First-principles data

* CsGa3 intermetallic [I-4m2, #119]: HSE06 calculated band gap 0.47 eV